First-principles data

With HSE06, intrinsic part, bands filled at 300 K, we obtain for ordered Cd0.5Zn0.5SnSb2 (space group I-4) a spin Hall conductivity in HSE06 of -2 ħ/e S/cm and a spin Hall conductivity in HSE06 with the spin along its own flow of 0 ħ/e S/cm.